Calculated properties

With unimolecular rate theory on PBE0-D3(BJ), we obtain for gaseous Al(acac)Cl2 (10 Pa in 100 Pa of N2, acac: acetylacetonate) (remark: the same calculation in ωB97M-V missed its lab check on main-group rates; faster routes may be missing) a log10(k_max / s⁻¹) for total one-step unimolecular decomposition at 100 °C, with k_max an upper bound of -29.2 and a log10(k_max / s⁻¹) for total one-step unimolecular decomposition at 200 °C, with k_max an upper bound of -18.5.